DFT results

Formula; Case; Method; Remark; Electric quadrupole interaction constant C_Q(⁶⁷Zn) [MHz]
amorphous Ga-Zn mixed oxide with a molar Ga-to-Zn ratio of 1:5; Zn atom (bonded to 4 O at 1.95 to 1.99 Å) (the lower in coupling of 2 such), quenched sample no. 7, free of defects; LAK on r2SCAN geometries; "such values missed their lab check; a learned potential made the glass"; 13.4
a-In–Ga–Zn–O with cation ratio In:Ga:Zn = 2:3:1; Zn atom (bonded to 4 O at 1.85 to 2.13 Å), quenched sample no. 8, free of defects; r2SCAN with semicore states; "such values missed their lab check; a learned potential made the glass"; -34.0